Simulation summary

Compound  Symmetry  System  Theory  Remark  Result
double perovskite CdBa₂TeO₆  -  (110) face, 5.9-Å-thick slab  HISS+SOC  -  electron affinity χ 3.87 eV
TiSi₃C₄  No. 38  vanadium at the Ti position, 1 out of 6  HSE  -  theoretical E_gap (HOMO-LUMO) 1.364 eV; cell spin magnetic moment 1 μB; maximum atom-resolved spin moment 0.848 μB
Ga₇BAs₄Sb₄  No. 38  -  r²SCAN  -  formation energy per atom -0.22 eV per atom
InAgLaSr  No. 216  (110) face, 8.2-Å-thick slab  HSEsol+SOC  doubtful: it includes the strain energy of another functional's geometry  surface energy 0.73 J/m^2
Al₅NiPt₂Ru₂  No. 123  -  PBEsol+DMFT  -  largest long-lived d-shell local moment in the paramagnetic state 0.072 μB; largest instantaneous d-shell magnetic moment 1.359 μB
Cs2Ni3S4  Fmmm  (110) surface, 7.6 Å film  HISS  -  electron affinity χ 2.97 eV
Ni2AgSn  -  (100) film, about 9 Å thick ({0001} on the underlying hexagonal axes), with Bi for the outermost Sn  HSE  -  theoretical band gap 0.00 eV
MnHfO₄  No. 13  (010) face, 15.4-Å-thick slab  HSE  not the ground state  surface energy 1.02 J/m^2